Simulation summary

bare amorphous InGaZnO4, surface Zn atom (bonded to 3 O, and to Cl of the adsorbate; 1.6 Å below the adsorbate-free surface's top heavy atom) beside intact adsorbed TaCl5, coverage 0.86 per nm² by r2SCAN ΔSCF on r2SCAN+rVV10 geometries (remark: its lab check passed, but had no case like this; one small patch, and a learned potential made the glass; partly dissociated, with a bond stretched by over 18%; its calibration, in a metal, may not carry over; a bond of the surface opens) -> zinc 2p3/2 ionisation energy referred to the adsorbate-free surface's vacuum level after calibration against a single measured line 1027.37 eV
pristine (10-10)-oriented slab of wurtzite-phase ZnO, surface Zn atom (bonded to 3 O, and to N of the adsorbate; level with the adsorbate-free surface's top heavy atom; Zn-O 1.91 to 2.01 Å, Zn-adsorbate N 2.04 Å) beside the adsorbed product of the step Hf(NMe2)4 → Hf(NMe2)3* + NMe2*, adsorbate coverage of 0.75 per nm² by r2SCAN ΔSCF on r2SCAN+rVV10 geometries (remark: its lab check passed, but had no case like this; its calibration, in a metal, may not carry over; the product may have lower forms) -> zinc 2p3/2 ionisation energy referred to the adsorbate-free surface's vacuum level after calibration against a single measured line 1026.08 eV